Calculated properties

1. bare wurtzite ZnO(10-10) surface, surface Zn atom (bonded to 3 O, and to N of the adsorbate; 0.1 Å above the adsorbate-free surface's top heavy atom) beside the adsorbed product of the step SiMe3(NMe2) → SiMe3* + NMe2*, coverage 0.75 × 10¹⁴ cm⁻²: r2SCAN ΔSCF on r2SCAN+rVV10 geometries (remark: its lab check passed, but had no case like this; the product may have lower forms) Zn 2p3/2 core-level shift with respect to the substrate line -0.09 eV, Zn 2p3/2 core-level shift excluding final-state screening, relative to the same line of the substrate -0.06 eV, final-state relaxation term in BE(Zn 2p3/2) − BE(substrate Zn 2p3/2) -0.03 eV